DFT results

compound	space group	theory	effective mass of electrons [m_e]
C24H12Cl4O8S8	C2/m	r2SCAN+rVV10	2.00